Computed values

[HSE06 hybrid DFT] Br3Cl2In2Tl3 (space group Cm), +1.2% biaxial strain in the (001) plane: calculated E_g = 2.56 eV